Computed values

compound	symmetry	system	method	result
tetragonal Rh2Pt	I4/mmm	-	HSE06	average DOS within approximately ±0.2 eV of the Fermi level 1.054 states/eV per atom; average Fermi velocity 5.651 10⁵ m/s
tetragonal Y4InSe3(100) surface	I4/mmm	14.5 Å thick film	LDA	average DOS within approximately ±0.2 eV of the Fermi level 0.321 states/eV per atom
hexagonal Ba3Sr3Ca(0001) surface	P63/m	6.9 Å thick film	r2SCAN	average DOS within approximately ±0.2 eV of the Fermi level 1.948 states/eV per atom
hexagonal Pt3Sn(10-10) surface	P63/mmc	9.8 Å thick film	r2SCAN+SOC	average DOS within approximately ±0.2 eV of the Fermi level 0.713 states/eV per atom
tetragonal MgScNi	P4/mmm	-	PBEsol	average DOS within approximately ±0.2 eV of the Fermi level 0.677 states/eV per atom
tetragonal Ag3Cu7	P4/mmm	-	optPBE-vdW	average DOS within approximately ±0.2 eV of the Fermi level 0.304 states/eV per atom
orthorhombic TaNbSi	Fmmm	-	PBEsol	average DOS within approximately ±0.2 eV of the Fermi level 0.618 states/eV per atom; Hill shear modulus 111.9 GPa; Hill-averaged Young's modulus 286.1 GPa; Poisson's ratio νH in the Hill approximation 0.279; longitudinal sound speed in the polycrystalline material 5.890 km/s; S-wave velocity of the polycrystalline material 3.263 km/s
hexagonal InAl2C(10-10) surface	P63/mmc	8.1 Å thick film	HSE06	average DOS within approximately ±0.2 eV of the Fermi level 0.077 states/eV per atom